Calculated properties

r²SCAN+rVV10 with HSE06 band edges gives a Se vacancy (V(Se)) in ordered ZnTe₀.₂₅Se₀.₇₅ [P4̄3m] (growth conditions giving the lowest defect formation energy) a defect formation energy at mid-gap of 2.05 eV.

r²SCAN with HSE06 band edges gives Pr on Ca's site in Ca2Al2O5 [Ima2] (in the growth that favours it most) a defect formation energy at mid-gap of -0.41 eV.